{"formula": "clean (100) surface of TiN", "case": "reaction MoF6 → MoF6* (between the inhibitors) at a full inhibitor layer of butanal (bound by butanal → C4H7O* + ½ H2; 5.6 per nm²), 1.78 nm² of surface per supercell", "xc": "rev-vdW-DF2//r2SCAN+rVV10", "remark": "not checked against measurements", "final-state energy with products adsorbed, relative to reactants at infinite separation [eV]": -2.33}
{"formula": "elementary step Al(C2H5)Cl2* → Al(C2H5)Cl* + Cl* on the Al-terminated (110) surface of γ-TiAl", "xc": "RPBE//rev-vdW-DF2", "remark": "this method puts whole depositions too far uphill", "reaction energy with each species adsorbed separately [eV]": 0.17}
{"formula": "SiO2/Si(001) (model 3)", "case": "Si atom (bonded to 4 Si at 2.35 to 2.39 Å; 2.3 Å from the defect's centre; 3.3 Å into the Si from the interface) at a Si vacancy (charge -1; spin moment 1 μB; 4.8 Å into the Si from the interface) in a stack", "xc": "HSE06 ΔSCF", "remark": "atoms' shifts narrowly missed their lab check; one small model of the interface; the mean of any spin-split line; atoms move off their sites; the frozen core made Si's shifts 12% too large in test molecules", "ΔE_B(Si 2p) relative to the same atom in the defect-free system [eV]": -0.48}
{"formula": "SiMe3(OEt) adsorbed on bare Cu2O(111)", "case": "molecular adsorption, coverage 0.81 nm⁻²", "xc": "r2SCAN+rVV10", "distortion energy of the surface on adsorption [eV]": 0.43, "deformation energy of the adsorbate [eV]": 0.16, "adsorbate-surface interaction energy E_int at the adsorbed geometry [eV]": -1.90, "nonlocal dispersion contribution to the adsorption energy [eV]": -0.52}
{"formula": "CF3 on Ru(0001) precovered with 0.25 ML O in hcp sites, (2×2) cell", "case": "molecular adsorption, coverage 0.99 nm⁻²", "xc": "r2SCAN+rVV10", "adsorbate charge state from Bader charge analysis (net charge, electron gain negative) [e]": -0.45, "change in work function on adsorption (ΔΦ) [eV]": 0.47, "absolute net spin population of the adsorbate from Hirshfeld analysis [μB]": 0.00}
{"formula": "(101) face of alpha-cristobalite SiO2 carrying 4.9 hydroxyls per square nanometre as single silanols", "case": "C atom (in C6H16HfN2; bonded to 3 H and N; one of 2 alike) of the adsorbed product of the step O-H* + O-Hf(NEtMe)3* → (O)2Hf(NEtMe)2* + HNEtMe (earlier: Hf(NEtMe)4 binds at O-H and loses NEtMe as HNEtMe), at a coverage of 0.61/nm²", "xc": "r2SCAN ΔSCF on r2SCAN+rVV10 geometries", "remark": "its lab check passed, but had no case like this; the product may have lower forms", "C 1s XPS peak position on a binding-energy scale zeroed at the adsorbate-free surface's vacuum level and calibrated with one measured line [eV]": 291.21}
{"formula": "GaEt3 adsorbed on fluorinated monoclinic HfO2(-111), with 18.3 F per nm²", "case": "molecular adsorption, coverage 0.76 nm⁻²", "xc": "r2SCAN+rVV10", "remark": "the surface is metastable, as it has a lower form", "distortion energy of the surface on adsorption [eV]": 0.03, "deformation energy of the adsorbate [eV]": 0.04, "adsorbate-surface interaction energy E_int at the adsorbed geometry [eV]": -0.85, "nonlocal dispersion contribution to the adsorption energy [eV]": -0.49}
{"formula": "N in place of O at the 180° domain wall on (010) in polar orthorhombic (Pca21) Hf0.5Zr0.5O2", "case": "with the tetragonal pattern kept and the polar layers in register, cations ordered in planes that alternate along c, at +1% biaxial strain across the polar axis, charge -1, defect at (0.25, 0.75, 0.25) of the non-polar parent's cell, 3-fold O site, one defect per 53 Å² of wall", "xc": "r2SCAN+rVV10", "remark": "not checked against measurements; uncorrected for its images' field, which can attract the wall", "absolute value of the defect energy difference between the two domains [eV]": 0.021}